Simulation summary

## CdHg2S3 (Cmc21)
r²SCAN+rVV10 results
V/N: 25.4 A^3/atom

## Cr5GaSe8 (C2/m), double counting: fixed, bands: pbesol, kelvin: 600
PBEsol+DMFT at 600 K with a fixed double counting results
magnetic-ion character at the poorer band edge in DMFT, set to 0 if gapless or if a wide band determines the gap: 32 %

## ScCaSb (P4/nmm)
DFT-r2SCAN results
V/N: 27.4 A^3/atom

## Hf6C5O (C2/m)
the RPA on formation and cohesion (on r²SCAN's orbitals) results
RPA cohesive energy: 7.74 eV per atom
ACFDT-RPA formation energy: -1.40 eV per atom

## hexagonal MnPtGa (P63/mmc), (10-13) surface
DFT-r2SCAN results
surface energy: 1.33 J/m2

## Ca4N2ClF (R-3m)
DFT-r2SCAN results
compression modulus: 69 GPa

## ZnCo4Si3 (R3), (11-20) face
DFT-r2SCAN results
surface energy: 2.30 J/m2

## Co3RuGa4 (Pmmm)
r²SCAN+DMFT at 600 K with a fixed double counting, paramagnetic results
PM-state E_gap (DMFT): 0.0 eV
DMFT mass renormalization: 1.46
Sommerfeld coefficient γ per formula unit from DMFT: 11.0 mJ/(mol K²)
instantaneous local moment (DFT+DMFT): 1.425 Bohr magnetons
long-time local moment from DMFT: 0.18 Bohr magnetons

## alacranite (As8S9)
G0W0 with spin-orbit coupling results
calculated band gap: 2.84 eV

## Fe2TiAl (Fm-3m)
r²SCAN+DMFT at 600 K with a fixed double counting, paramagnetic results
PM-state E_gap (DMFT): 0.0 eV
DMFT mass renormalization: 1.44
Sommerfeld coefficient γ per formula unit from DMFT: 16.1 mJ/(mol K²)
largest single-axis instantaneous local moment from dynamical mean-field theory: 1.67 Bohr magnetons
long-time local moment from DMFT: 0.35 Bohr magnetons

## Hf2MoO6 (P-1)
r²SCAN+U results
compression modulus: 239 GPa

## Y2MgO (R-3m)
DFT-PBEsol results
compression modulus: 66 GPa

## V2InO5 (Cmcm)
r²SCAN+U results
density ρ: 5.08 g/cc
energy relative to competing phases: 50 meV atom⁻¹
DOS at E_F: 0.20 per eV per atom

## Ga6Fe6Sc (Immm)
the RPA on formation and cohesion (on r²SCAN's orbitals) results
RPA cohesive energy: 3.83 eV per atom
ACFDT-RPA formation energy: -0.322 eV per atom

## Cd2Sb2O7 (Fd-3m)
GW (G0W0@r²SCAN) results
calculated band gap: 2.76 eV

## FeMn2B2 (P4/mbm), j: 0.2, double counting: fixed, bands: pbesol, kelvin: 600
PBEsol+DMFT at 600 K with J = 0.2 eV and a fixed double counting results
magnetic-ion character at the poorer band edge in DMFT, set to 0 if gapless or if a wide band determines the gap: 0.00 %

## anti-Ruddlesden-Popper Ba4Sb2O
AFQMC on cohesion (with the RPA's size correction) results
AFQMC atomization energy per atom: 4.00 eV per atom
ratio of the correlation contribution to the total cohesive energy: 40 %

## Ti2CrRh (Fm-3m), double counting: fixed, bands: r2scan, kelvin: 600
r²SCAN+DMFT at 600 K with a fixed double counting results
magnetic-ion character at the poorer band edge in DMFT, set to 0 if gapless or if a wide band determines the gap: 0.00 %

## OsReTa2 (Fm-3m), (211) face
DFT-r2SCAN results
surface energy: 3.11 J/m2

## double perovskite OsLa2NaO6
DFT-r2SCAN results
net magnetic moment μ: 0.00 μ_B/atom

## calcium thiosilicate (Ca2SiS4) (Pnma)
DFT-r2SCAN results
compression modulus: 46 GPa

## MnMg3Te4 (P-4m2)
DFT-r2SCAN results
V/N: 33.2 A^3/atom

## CoTcHf2 (Fm-3m)
DFT-r2SCAN results
density ρ: 12.98 g/cc
energy relative to competing phases: -14 meV atom⁻¹
cohesive energy per atom: 6.46 eV per atom
DOS at E_F: 0.33 per eV per atom

## Pb5ZrTi4O15 (P4)
r²SCAN+rVV10 results
density ρ: 7.94 g/cc
energy relative to competing phases: 8 meV atom⁻¹
cohesive energy per atom: 5.99 eV per atom